crystal  space group  theory  absorption threshold for vertical transitions at α = 1 μm⁻¹ [eV]  computed onset energy in excess of the band gap E$_{g}$ [eV]  absorption threshold for vertical transitions at α = 10 μm⁻¹ [eV]  optical absorption coefficient for vertical transitions at a wavelength of 589 nm [per μm]  ideal PCE at 0.5 μm absorber thickness (direct transitions only) [%]
triclinic Cu$_{4}$O(AsO$_{4}$)$_{2}$  -  r2SCAN shifted to the HSE06 gap  3.83  0.12  3.98  0.00  0.2
linarite (PbCu(SO$_{4}$)(OH)$_{2}$)  -  r2SCAN+rVV10 shifted to the HSE06 gap  5.47  1.62  7.12  0.00  0.0
orthorhombic Rb$_{2}$ZrH$_{6}$  Ama2, no. 40  r2SCAN shifted to the HSE06 gap  4.24  0.19  4.42  0.00  0.0
orthorhombic K$_{2}$PbF$_{4}$  Pbam, no. 55  r2SCAN shifted to the HSE06 gap  5.77  0.68  5.87  0.00  0.0
monoclinic Rb$_{2}$In$_{2}$SnO$_{6}$  C2/m, no. 12  r2SCAN shifted to the HSE06 gap  4.32  0.53  4.89  0.00  0.0
rhombohedral RbBS$_{2}$  R$\bar{3}$c, no. 167  r2SCAN+rVV10 shifted to the HSE06 gap  4.10  0.27  4.40  0.00  0.0
RbLiLaBr5  C2/c  r2SCAN+rVV10 shifted to the HSE06 gap  5.42  0.06  5.54  0.00  0.0
monoclinic MnPo$_{2}$O$_{6}$  P2$_{1}$/c, no. 14  r2SCAN+U shifted to the HSE06 gap  3.59  0.26  4.04  0.00  0.9
C16H20Mo6N6NiO22  P-1  r2SCAN+rVV10 shifted to the HSE06 gap  3.57  0.19  4.07  0.00  1.1
CdSO4  Cmcm  r2SCAN shifted to the HSE06 gap  6.65  1.62  7.32  0.00  0.0
triclinic lanthanum hypophosphite  P$\bar{1}$, no. 2  r2SCAN shifted to the HSE06 gap  7.16  0.17  7.65  0.00  0.0
monoclinic K$_{2}$CrF$_{5}$  C2/c, no. 15  r2SCAN+U shifted to the HSE06 gap  6.92  1.63  8.03  0.00  0.0
monoclinic RbCd$_{3}$Cl$_{7}$  C2/m, no. 12  r2SCAN+rVV10 shifted to the HSE06 gap  4.24  0.25  5.05  0.00  0.0
Cs2MnTe2  Ibam  r2SCAN+rVV10 shifted to the HSE06 gap  3.35  0.19  3.44  0.00  1.8
triclinic SrAlSi$_{5}$O$_{2}$N$_{7}$  P1, no. 1  r2SCAN shifted to the HSE06 gap  5.49  0.74  6.28  0.00  0.0
CaZnNiF6  P42nm  r2SCAN+U shifted to the HSE06 gap  6.50  0.05  7.99  0.00  0.0
triclinic Sc$_{4}$Hf$_{3}$O$_{12}$  P1, no. 1  r2SCAN shifted to the HSE06 gap  6.15  0.15  6.43  0.00  0.0
triclinic Na$_{2}$ZrGe$_{2}$O$_{7}$  P$\bar{1}$, no. 2  r2SCAN shifted to the HSE06 gap  6.10  0.42  6.62  0.00  0.0
monoclinic SnTa$_{2}$O$_{6}$  C2/c, no. 15  r2SCAN shifted to the HSE06 gap  3.17  0.10  3.49  0.00  3.0
triclinic C$_{15}$H$_{12}$N$_{2}$O  P$\bar{1}$, no. 2  r2SCAN+rVV10 shifted to the HSE06 gap  3.50  0.01  3.78  0.00  1.3
tetragonal LiPN$_{2}$  P4$_{3}$2$_{1}$2, no. 96  r2SCAN shifted to the HSE06 gap  5.96  0.12  6.97  0.00  0.0
tetragonal NaBiWO$_{4}$(SO$_{4}$)  I$\bar{4}$, no. 82  r2SCAN shifted to the HSE06 gap+SOC  4.35  0.12  4.41  0.00  0.0
trigonal LiTlPbCl$_{6}$  P$\bar{3}$1c, no. 163  r2SCAN+rVV10 shifted to the HSE06 gap  2.88  0.09  3.03  0.00  5.7
Sr2IBrF2  P4mm  r2SCAN+rVV10 shifted to the HSE06 gap  5.84  0.11  6.37  0.00  0.0